Computed values

compound & symmetry & system & method & result \\
\hline
AlCl3 & C2/m & nanosheet, 3 layers & PBE+D3(BJ) & cleavage energy 0.19 J/m2 \\
ordered Sc0.5In0.5N & R-3m & (11-20) slab, 14.8 Å film & DFT-PBE & computed energy gap 0.48 eV \\
D1a MoNi4 & - & (110) slab, 4.1 Å film & MACE-MPA-0 (machine-learned potential) & surface energy σ 2.60 J/m2 \\
VTa2NbO8 & Cmm2 & - & DFT-PBE & density of states within about 0.4 eV of the Fermi energy 0.393 states/eV per atom; spin polarization P close to the Fermi level 34.05 %; max. atomic spin moment m_s 2.134 Bohr magnetons \\